Computed values

When ordered Hg₀.₅Zn₀.₅S (#156) is calculated with rev-vdW-DF2, the ΔHf is -0.50 eV per atom. When ordered Cd₀.₅Hg₀.₅I₂ (#115) is calculated with PBE+D3(BJ), the ΔHf is -0.70 eV per atom. When InSb-I is calculated with PET-OMat-S (machine-learned potential), the ΔHf is -0.11 eV per atom. Measurements on it find a formation enthalpy of -30.5 kJ/mol (cubic, 298 K). When ZrTa₅C₆ (#10) is calculated with PET-OMAD-S (machine-learned potential), the ΔHf is -0.76 eV per atom. We ran PET-OMat-S (machine-learned potential) on ScAl₄BN₆ (#156) and found that its ΔHf is -1.22 eV per atom. When In3PAs2 (I-4m2) is calculated with PET-OMAD-S (machine-learned potential), the ΔHf is -0.20 eV per atom. We ran PBE+D3(BJ) on layered perovskite Rb₂MgF₄ and found that its ΔHf is -3.17 eV per atom. When MgSnO₂ (#99) is calculated with DFT (LDA), the ΔHf is -1.82 eV per atom. We ran PET-OMat-S (machine-learned potential) on Au₅Al (#155) and found that its ΔHf is -0.16 eV per atom. We ran AM05 on TaZrPt2Te8 (P2/m) (remark: doubtful: it relaxed to a cell whose proportions differ from the given one's by over 8%) and found that its ΔHf is -0.30 eV per atom. We ran DFT-PBE on alpha-Ga2O3 (R-3c) (remark: doubtful: it includes the strain energy of another functional's geometry) and found that its ΔHf is -1.77 eV per atom. In experiments on Ga2O3 (C2/m), the formation enthalpy is -1080 kJ/mol (298 K). We ran PBE+D3(BJ) on ordered ReS₀.₅Se₁.₅ (#164) and found that its ΔHf is -0.18 eV per atom. We ran WC on AgCu7O4 (P2/m) and found that its ΔHf is -0.31 eV per atom. When Mo6TlTe8 (R-3) is calculated with SCAN (remark: doubtful: it includes the strain energy of another functional's geometry), the ΔHf is -0.25 eV per atom. We ran DFT-PBE on Cd₃Pb₃S₅Se (#156) (remark: doubtful: it includes the strain energy of another functional's geometry) and found that its ΔHf is -0.50 eV per atom. We ran vdW-DF-cx on AuAg₉InSb (#6) and found that its ΔHf is -0.01 eV per atom. When Ag₅CuSn₂ (#25) is calculated with DFT-PBE, the ΔHf is 0.01 eV per atom. When In2TeS (Fmmm) is calculated with SCAN (remark: doubtful: it includes the strain energy of another functional's geometry), the ΔHf is -0.40 eV per atom. When GaAlNP (#160) is calculated with DFT (LDA), the ΔHf is -0.54 eV per atom. When Au₃Cu₅Sn₈ (#6) is calculated with PET-OMat-S (machine-learned potential), the ΔHf is -0.10 eV per atom. We ran DFT-PBE on ZnSiN₂ (#166) (remark: doubtful: it includes the strain energy of another functional's geometry) and found that its ΔHf is -0.26 eV per atom. We ran DFT-PBE on LiFe6Ge4 (R-3m) and found that its ΔHf is -0.18 eV per atom. We ran MACE-MPA-0 (machine-learned potential) on WReS₂Se₂ (#156) (remark: doubtful: it includes the strain energy of another functional's geometry) and found that its ΔHf is -0.41 eV per atom. We ran PET-OMat-S (machine-learned potential) on NbReS₂Se₂ (#156) (remark: doubtful: it includes the strain energy of another functional's geometry) and found that its ΔHf is -0.54 eV per atom. We ran MACE-MPA-0 (machine-learned potential) on HfNiSi₂ (#123) and found that its ΔHf is -0.44 eV per atom. We ran PET-OMat-S (machine-learned potential) on HS (F-43m) (remark: doubtful: it includes the strain energy of another functional's geometry) and found that its ΔHf is 0.88 eV per atom. When MgSiN2 (P-6m2) is calculated with DFT-PBE, the ΔHf is -0.47 eV per atom. When LiEuRh (#62) is calculated with PBE+U, the ΔHf is -0.16 eV per atom. We ran DFT-PBE on Hf₂SnGeO₈ (#65) (remark: doubtful: it includes the strain energy of another functional's geometry) and found that its ΔHf is -2.43 eV per atom. When Hg2SeTe (P3m1) is calculated with DFT-PBEsol, the ΔHf is -0.19 eV per atom. When Ti₃CN₂ (#139) is calculated with DFT-PBEsol, the ΔHf is -1.64 eV per atom. When CdZnSc₄O₈ (#216) is calculated with MACE-MPA-0 (machine-learned potential), the ΔHf is -3.01 eV per atom.